DFT results

Within PBEsol+DMFT, TiAlO3 (R-3) (+1% biaxial strain in the (0001) plane) is found to have a maximum long-time d-shell magnetic moment in the paramagnetic phase of 0.658 μB, a largest instantaneous d-shell magnetic moment of 1.356 μB and a m*/m_band of 2.316.